First-principles data

## Ag₂GeTe₃ (Cmc2₁)
r2SCAN results
remark: doubtful: the gap is so narrow that the bands may be inverted
direction-averaged hole mass mh (harmonic mean): 0.251 m_0

## MgO₂Zn (I4̄2d), ε_biax = -0.75% in the (001) plane
PBEsol results
remark: doubtful
direction-averaged hole mass mh (harmonic mean): 0.882 m_0

## AlAs₄B₂Ga (Ima2)
PBEsol results
direction-averaged hole mass mh (harmonic mean): 0.194 m_0
total-energy difference E − E(ordered Amm2): 18.02 meV per atom

## C₃FN (P2₁/m), under 3 GPa
rev-vdW-DF2 results
direction-averaged hole mass mh (harmonic mean): 2.446 m_0

## MgPb2Zn3Te6 (P3m1)
PBEsol results
direction-averaged hole mass mh (harmonic mean): 0.435 m_0

## BeCaO₂ (I4̄2d)
mBJ results
direction-averaged hole mass mh (harmonic mean): 1.918 m_0

## Al7P2As3Sb2 (R3m)
MS0 results
direction-averaged hole mass mh (harmonic mean): 0.325 m_0

## Br₂Pb₂Se (R3̄m), [11̄00] axis strained uniaxially by -1.2%
LDA results
direction-averaged hole mass mh (harmonic mean): 0.494 m_0